| Crystal | System | Functional | Remark | Reverse activation barrier from the adsorbed product [eV] |
|---|---|---|---|---|
| reaction cyclo[CCCHCHCH]* → CCHCHCHC* on Mo(110) precovered with 10.7 O per nm² | in-plane cell area 1.12 nm² | optB88-vdW//rev-vdW-DF2 | the same calculation in rev-vdW-DF2 missed its lab check on clean surfaces' barriers; the layer rearranges into a higher form than its reference, and a lower one may exist; the layer has a lower arrangement that the search missed | 0.96 |